Simulation summary

1. NdCuAg (C2/m): r2SCAN meta-GGA bulk modulus 77 GPa
2. Ca6ZnMnO8 (P4/mmm, #123): r2SCAN+U bulk modulus 126 GPa